Computed values

| Compound | Space group | System | Functional | Mean atomic volume [Å³/atom] |
|---|---|---|---|---|
| Co-Au-Ag compound CoAu2Ag | Pmm2, #25 | (001) plane strained biaxially by +1% | EAM (force field) | 15.6 |